Simulation summary

(211)-oriented tetragonal AuHgCd₂ surface in No. 139 | DFT (r2SCAN) | specific surface energy 0.48 J/m^2
(321)-oriented tetragonal Tc₅Si₃ surface in No. 140 | DFT (r2SCAN) | specific surface energy 2.43 J/m^2
(11-1)-oriented monoclinic CsRb₂GaOS₂ surface in No. 14 | DFT (r2SCAN) | specific surface energy 0.27 J/m^2
(100)-oriented tetragonal Mg₂AuGa₈ surface in No. 123 | DFT (r2SCAN) | specific surface energy 0.63 J/m^2
(331)-oriented cubic LaPt₄Ag surface in No. 216 | DFT (r2SCAN) | specific surface energy 1.58 J/m^2
(001)-oriented orthorhombic RuBe₃ surface in No. 51 | DFT (r2SCAN) (remark: may be polar) | specific surface energy 2.68 J/m^2
(130)-oriented orthorhombic LiAlSi surface in No. 65 | DFT (r2SCAN) (remark: perhaps lowered by a distortion) | specific surface energy 0.13 J/m^2
(10-14)-oriented rhombohedral La₂GaAlO₆ surface in No. 148 | DFT (r2SCAN) | specific surface energy 1.32 J/m^2